Simulation summary

| formula | case | theory | remark | maximum harmonic wavenumber ν̃_max of the defect atoms, host held fixed [cm⁻¹] | Bader charge on that O atom [e] |
|---|---|---|---|---|---|
| a-InGaZnO4 (cooled at 3 K/ps) with interstitial O | charge -2, as an oxide ion, with O bonded to In at 2.11 Å, Ga at 2.14 Å, In at 2.23 Å, In at 2.32 Å | r²SCAN | a learned potential made the glass | 526 | -1.28 |